First-principles data

At the hybrid DFT (HSE06) level, the (110) surface plane of GaIn₃Mg₄ in P4/mmm, tetragonal (film 9.1 angstroms in thickness) shows a work function Φ of 4.0 eV.

According to DFT (PBEsol), the (10-10) surface of Sc2ZrAl6 in P6/mmm (6.6 Å film) has a density of electronic states g(E) within roughly 0.2 eV on either side of the Fermi level of 0.652 states/eV per atom.

According to PET-OMat-S (machine-learned potential), Ni substituting for Pd (4-fold site) in Sc2IrPd3Si4 in C222 (1 in 9) has a substitutional energy of 0.0 eV.

At the optB88-vdW level, the (11-20) surface of RhPd in P3m1 (5.4 Å film) shows a work function Φ of 5.2 eV.